When monoclinic Nb6Ti5ZnO26 (P2/m) is calculated with DFT-r2SCAN, the shear modulus G is 60 GPa and the elastic modulus is 162 GPa.
When hexagonal MnHf5Sb3 (P63/mcm) is calculated with DFT-r2SCAN, the shear modulus G is 52 GPa and the elastic modulus is 138 GPa.
When monoclinic Al3CoO6 (P2) is calculated with DFT-r2SCAN, the shear modulus G is 166 GPa and the elastic modulus is 411 GPa.
We ran r2SCAN+rVV10 on AcSBr (Pbca) and found that its shear modulus G is 17 GPa and its elastic modulus is 45 GPa.
When rhombohedral Nb6Ti2Mg2NaN11 (R-3m) is calculated with DFT-r2SCAN, the shear modulus G is 152 GPa and the elastic modulus is 376 GPa.
We ran DFT-PBEsol on cubic ReHf (Fd-3m) and found that its shear modulus G is 89 GPa and its elastic modulus is 237 GPa.
When monoclinic CuNd3O6 (C2/m) is calculated with DFT-r2SCAN, the shear modulus G is 51 GPa and the elastic modulus is 135 GPa.
When tetragonal inverse spinel magnesium orthostannate is calculated with DFT-r2SCAN, the shear modulus G is 75 GPa and the elastic modulus is 193 GPa.
We ran DFT-r2SCAN on orthorhombic Ti2MnO6 (Cmmm) and found that its shear modulus G is 122 GPa and its elastic modulus is 312 GPa.
We ran r2SCAN+rVV10 on Li8Ge2TeSe7 (P21/m) and found that its shear modulus G is 14 GPa and its elastic modulus is 36 GPa.
When cubic Ru8VSi7 (Pm-3m) is calculated with DFT-r2SCAN, the shear modulus G is 112 GPa and the elastic modulus is 296 GPa.
We ran DFT-r2SCAN on hexagonal Nb4NiSe8 (P63/mmc) and found that its shear modulus G is 49 GPa and its elastic modulus is 118 GPa.